Computed values

Calculations on the Cl_O defect in a-In-Zn-O (In/Zn = 1/2) (charge +1, as a chloride ion, with Cl bonded to Zn at 2.33 Å, Zn at 2.59 Å, In at 2.72 Å) with DFT-r2SCAN (remark: a learned potential made the glass) yield a highest harmonic wavenumber of the defect's atoms, with the host held of 263 cm-1 and a Bader charge of that Cl of -0.68 e. Calculations on oxygen interstitial (O_i) in amorphous Ga2O3 (charge -2, as an oxide ion, with O bonded to Ga at 1.85 Å, Ga at 1.92 Å, Ga at 2.03 Å) with DFT-r2SCAN (remark: a learned potential made the glass) yield a highest harmonic wavenumber of the defect's atoms, with the host held of 649 cm-1 and a Bader charge of that O of -1.32 e. Calculations on interstitial Cl in amorphous In-Ga-Zn-O with an In:Ga:Zn atomic ratio of 3:2:1 (charge -1, as a chloride ion, with Cl bonded to In at 2.48 Å, In at 2.60 Å, In at 2.77 Å) with DFT-r2SCAN (remark: a learned potential made the glass) yield a highest harmonic wavenumber of the defect's atoms, with the host held of 332 cm-1 and a Bader charge of that Cl of -0.69 e. With DFT-r2SCAN, we obtain for F on O's site in amorphous In-Ga-Zn oxide (In:Ga:Zn = 2:2:1) (charge -1, as a fluoride ion, with two electrons trapped near it, with F bonded to In at 2.25 Å, In at 2.30 Å, In at 2.52 Å) (remark: a learned potential made the glass) a highest harmonic wavenumber of the defect's atoms, with the host held of 283 cm-1 and a Bader charge of that F of -0.82 e. Calculations on interstitial fluorine in amorphous gallium zinc oxide (Ga:Zn = 2:1) (charge -1, as a fluoride ion, with F bonded to Zn at 2.05 Å, Zn at 2.09 Å, Zn at 2.29 Å, Zn at 2.33 Å) with DFT-r2SCAN (remark: a learned potential made the glass) yield a highest harmonic wavenumber of the defect's atoms, with the host held of 366 cm-1 and a Bader charge of that F of -0.81 e. Calculations on O_i in amorphous InGaZnO4 with a low mass density of 5.53 g/cm³ (charge -2, as an oxide ion, with O bonded to Zn at 1.90 Å, Ga at 1.92 Å, Zn at 2.03 Å) with DFT-r2SCAN (remark: a learned potential made the glass) yield a highest harmonic wavenumber of the defect's atoms, with the host held of 596 cm-1 and a Bader charge of that O of -1.29 e. Calculations on Cl on O's site in amorphous In-Ga-Zn oxide (In:Ga:Zn = 2:3:1) (charge +1, as a chloride ion, with Cl bonded to Ga at 2.28 Å, In at 2.41 Å) with DFT-r2SCAN (remark: a learned potential made the glass) yield a highest harmonic wavenumber of the defect's atoms, with the host held of 312 cm-1 and a Bader charge of that Cl of -0.61 e. Calculations on interstitial O in amorphous In-Ga-Zn-O with an In:Ga:Zn atomic ratio of 2:1:2 (charge -2, as an oxide ion, with O bonded to In at 1.99 Å, In at 2.13 Å, In at 2.14 Å, In at 2.29 Å) with DFT-r2SCAN (remark: a learned potential made the glass) yield a highest harmonic wavenumber of the defect's atoms, with the host held of 665 cm-1 and a Bader charge of that O of -1.28 e. With DFT-r2SCAN, we obtain for interstitial F in amorphous In-Ga-Zn-O with an In:Ga:Zn atomic ratio of 4:1:1 (q = -1, μ3-fluoride, In–F = 2.08, 2.16, 2.27 Å) (remark: a learned potential made the glass) a highest harmonic wavenumber of the defect's atoms, with the host held of 496 cm-1 and a Bader charge of that F of -0.79 e.